DFT results

## Sr-terminated SrHfO3 (101) covered by Cr (110)
r²SCAN+rVV10 results
remark: this method failed a lab check: a work of adhesion's change between two substrates
work of interfacial separation per unit area: 1.75 J/m²
work of adhesion (capped at twice the metal surface energy): 1.75 J/m²
Young contact angle θY: 116 °

## CdS (100) (F-43m) covered by TlAsS2 (001) (P21/c)
r²SCAN+rVV10 results
interface separation energy: 0.47 J/m²
shortest interatomic distance across the interface: 2.59 angstrom
interfacial dipole energy: -0.73 eV

## Ga-terminated Ti2GaC (0001) covered by Ta (110)
r²SCAN+rVV10 results
work of interfacial separation per unit area: 4.28 J/m²
work of adhesion (capped at twice the metal surface energy): 4.28 J/m²
Young contact angle θY: 60 °
film–substrate separation: 2.22 angstrom

## P4132 Nb3Al2C(110) on F-43m SiGe(110)
r²SCAN+rVV10 results
shortest interatomic distance across the interface: 2.48 angstrom
interfacial dipole energy: -0.92 eV

## ScCo on AlSb (001)
r²SCAN results
γ_int: 0.39 J/m²

## GdVO4 (110) (I41/amd) covered by TaB2 (10-11) (P6/mmm)
r²SCAN+rVV10 results
shortest interatomic distance across the interface: 2.04 angstrom
interfacial dipole energy: -0.20 eV

## CoSi on InP (100)
r²SCAN with HSE06 band edges results
remark: this method failed a lab check: a barrier's change between two contacts on one III–V crystal; this method failed a lab check: a barrier's change between two nitrides or other such compounds on Si or Ge
n-type barrier height: 0.35 eV
p-type barrier height: 0.99 eV

## WSi2N4 on antimonene
r²SCAN+rVV10 results
binding energy per unit area: 14.37 meV Å⁻²
interfacial distance: 3.671 angstrom
interface dipole potential step: -0.171 eV

## BaPd (010) (Cmcm)/ZnSe (100) (F-43m) contact
r²SCAN+rVV10 with HSE06 band edges results
remark: this method failed a lab check: a barrier's change between two metals on one substrate
n-type barrier height: 0.56 eV
p-type barrier height: 1.78 eV

## Si substituting for Ge at the NiGe(212)/Ge(001) interface, 1.55·10¹⁴ at./cm²
HSE results
remark: the contact is strongly strained; an idealized interface; the same calculation in r2SCAN failed its lab check
energy on the substitutional site in the interior of Ge relative to the main interface site: 0.34 eV
energy change on moving the impurity from the main interface site to a substitutional site in the third atomic layer of Ge: 0.33 eV
ΔE (substituting for Ge in NiGe atomic layer 2, relative to the main interface site): 0.00 eV
energy for Ge-site substitution in the NiGe interior with respect to the main interfacial site: 0.05 eV

## MgB9N (0001) (R-3m) covered by PdCoO2 (0001) (R-3m)
r²SCAN+rVV10 results
shortest interatomic distance across the interface: 2.19 angstrom
interfacial dipole energy: 0.40 eV

## amorphous Ga0.8Sc0.2O1.09N0.27 on GaN
dielectric-dependent PBE0 results
remark: a learned potential made the glass
calculated electronic band gap of the insulating layer: 4.091 eV

## ZrZn on 6H-SiC (000-1)
r²SCAN results
γ_int: 1.60 J/m²

## Fd-3m MgAl2O4(111) on R3m ZrCl2(0001)
r²SCAN+rVV10 results
interface separation energy: 0.51 J/m²
shortest interatomic distance across the interface: 2.32 angstrom
interfacial dipole energy: 0.53 eV

## Zn3Mo2O9 (001) (P21/m) covered by VN (100) (Fm-3m)
r²SCAN+rVV10 results
remark: this method failed a lab check: work of separation
interface separation energy: 1.25 J/m²

## 2D heterostructure WTe2/MoTe2
HSE06 with r²SCAN's spin-orbit shift results
calculated Eg(MoTe2): 1.367 eV
calculated Eg(WTe2): 1.139 eV

## AlxGa1−xSb (x = 0.75)/GaSb interface (substrate: GaSb(001))
HSE06+SOC results
conduction band step from Al0.75Ga0.25Sb to GaSb: -0.430 eV
valence band step from GaSb to Al0.75Ga0.25Sb: -0.331 eV
calculated Eg(Al0.75Ga0.25Sb): 1.350 eV
calculated Eg(GaSb): 0.589 eV

## TbN (100) (Fm-3m) covered by RuAl (110) (Pm-3m)
r²SCAN+rVV10 results
shortest interatomic distance across the interface: 2.03 angstrom
interfacial dipole energy: 1.82 eV

## ZnWO4 (010) covered by Pd (111)
r²SCAN+rVV10 results
remark: this method failed a lab check: a work of adhesion's change between two substrates
work of interfacial separation per unit area: 1.01 J/m²
work of adhesion (capped at twice the metal surface energy): 1.01 J/m²
Young contact angle θY: 118 °

## Ti2Ga3 on InGaAs2 (110)
r²SCAN results
γ_int: 0.60 J/m²

## CdSnAs2 (110) (I-42d) with a CuI (110) (F-43m) overlayer
r²SCAN+rVV10 results
remark: not checked against measurements
valence band step from CdSnAs2 to CuI: 0.35 eV
conduction band step from CdSnAs2 to CuI: 1.88 eV

## PbTiO3 (110) (Pm-3m) covered by HfGe2 (010) (Cmcm)
r²SCAN+rVV10 results
remark: this method failed a lab check: work of separation
interface separation energy: 2.32 J/m²

## YB12 (110) (Fm-3m)/La2Hf2O7 (110) (Fd-3m) contact
r²SCAN+rVV10 with HSE06 band edges results
remark: this method failed a lab check: a barrier's change between two metals on one substrate
n-type barrier height: 1.80 eV
p-type barrier height: 4.10 eV

## C54-TiSi2(111)/Si(001) interface with interstitial Cu, 1.12·10¹⁴ at./cm²
HSE results
remark: another sort of site lies lower; an idealized interface; the same calculation in r2SCAN failed its lab check
E_rel of an interstitial in bulk Si vs. the main interface site: 1.67 eV
interstitial site energy at the interface, referenced to the main interface site: 0.00 eV
energy change on moving the impurity from the main interface site to a substitutional Ti site in the second atomic plane of C54-TiSi2: -0.68 eV
relative energy of the interstitial in the interior of C54-TiSi2 (main interface site = 0): 1.96 eV